Calculated properties

cluster of 2 magnesium atoms on the tungsten (110) surface with half a monolayer of oxygen ordered (2×1) in threefold hollow sites, putative global minimum, including any reaction with the surface
functional: r2SCAN+rVV10
remark: it reacts with the surface, and a lower structure may well be missing
minimum Mg–Mg distance within the cluster: 2.83 Å
shortest bond length to surface O: 1.98 Å
net Hirshfeld spin moment of the cluster: 0.0 Bohr magnetons
cluster/support interaction energy with the isolated cluster kept at its adsorbed geometry (positive for attraction): 4.45 eV

cluster of 3 Mg atoms on a 4H-SiC(0001) surface whose top-layer Si atoms are each terminated by a single H, lowest-energy structure lying parallel to the surface
functional: r2SCAN+rVV10
minimum Mg–Mg distance within the cluster: 3.19 Å
shortest bond length to surface H: 3.16 Å
Bader charge transfer from the cluster to the support (positive when the cluster loses electrons): 0.15 e
net Hirshfeld spin moment of the cluster: 0.0 Bohr magnetons
cluster/support interaction energy with the isolated cluster kept at its adsorbed geometry (positive for attraction): 0.40 eV

a 2-atom Mg cluster on bare Si(100), with buckled dimers (p(2×2)), lowest heaped or upright form
functional: r2SCAN+rVV10
minimum Mg–Mg distance within the cluster: 3.09 Å
shortest bond length to surface Si: 2.64 Å
Bader charge transfer from the cluster to the support (positive when the cluster loses electrons): 1.35 e
net Hirshfeld spin moment of the cluster: 0.0 Bohr magnetons
cluster/support interaction energy with the isolated cluster kept at its adsorbed geometry (positive for attraction): 2.45 eV